Calculated properties

With rev-vdW-DF2, we obtain for ordered Hf0.5Ti0.5Ta4Mo in No. 2 (remark: doubtful: it includes the strain energy of another functional's geometry) an energy of mixing from TiTa4Mo and HfTa4Mo in the C2/m structure of 5.106 meV/atom.